## orthorhombic Cr$_{3}$Fe$_{2}$Ir$_{4}$ (space group Immm)
vdW-DF results
remark: not the ground state; doubtful: it includes the strain energy of another functional's geometry
energy of mixing from Fe5Ir4 and Cr5Ir4 in the I4/mmm structure: -65.69 meV/atom